compound  symmetry  system  theory  remark  result  measured
Hf2CrN3  C2/c  -  PBE  -  density of states within about 0.4 eV of the Fermi energy 0.427 states/eV per atom; spin polarization ratio near the Fermi energy 6.97 %; max. atomic spin moment m_s 2.159 Bohr magnetons  -
SbBP2  P3m1  at 3 GPa  rev-vdW-DF2  -  density of states within about 0.4 eV of the Fermi energy 0.290 states/eV per atom  -
perovskite SrFeO3  -  spins alternating (110) planes  PBE  -  density of states within about 0.4 eV of the Fermi energy 0.288 states/eV per atom; max. atomic spin moment m_s 2.930 Bohr magnetons; ΔE relative to the FM-initialized calculation 152.8 meV per Fe atom  SrFeO3 (perovskite, Pm-3m): ordered moment = 2.7 μB (for Fe, 77 K, helical spin structure)
Li2La2Ti3S10  I4/mmm  at 4 GPa  WC  doubtful  density of states within about 0.4 eV of the Fermi energy 0.132 states/eV per atom  -
Li2MnF6  P-421m  -  PBEsol  doubtful  density of states within about 0.4 eV of the Fermi energy 0.311 states/eV per atom; spin polarization ratio near the Fermi energy 78.22 %  -
WCr2B3  Amm2  -  r2SCAN  -  density of states within about 0.4 eV of the Fermi energy 0.559 states/eV per atom  -
Co3NiSi8  C2/m  -1.5% biaxial strain in the (100) plane  PBEsol  -  density of states within about 0.4 eV of the Fermi energy 0.259 states/eV per atom; elastic strain energy 6.515 meV/atom; half-trace of the in-plane stress tensor (compression negative) -5.297 GPa  -
Fe2CoPd  P4mm  on the lattice of Fe2CoNi  PBEsol  -  density of states within about 0.4 eV of the Fermi energy 1.069 states/eV per atom; spin polarization ratio near the Fermi energy -56.76 %; max. atomic spin moment m_s 2.866 Bohr magnetons  -